Simulation summary

RPBE gives the (001) facet of diamond-cubic Ge (17.3 Å layer with hydrogen surface passivation) a calculated lowest direct band-gap energy E_dir of 0.455 eV.